Crystal, Space group, Functional, Remark, Alloy formation energy referenced to the Im3̄m phases of tungsten and tantalum [meV per atom]
cubic Ta₅W₃, "Im3̄m, no. 229", vdW-DF3-opt2, doubtful, -72.86